DFT results

clean Cu(111) surface, surface Cu atom (bonded to 9 Cu, and to Al of the adsorbate; level with the adsorbate-free surface's top heavy atom; one of 2 alike) beside intact adsorbed AlHMe2, coverage 1.14 per nm² by r²SCAN ΔSCF on r²SCAN+rVV10 geometries (remark: its lab check passed, but had no case like this) -> Fermi-referenced Cu 2p3/2 XPS binding energy calibrated to a single measured peak 932.71 eV, Cu 2p3/2 core-level shift with respect to the substrate line -0.10 eV, initial-state component of the Cu 2p3/2 binding energy shift with respect to the substrate line -0.14 eV, final-state contribution to the Cu 2p3/2 core-level shift relative to the substrate peak 0.04 eV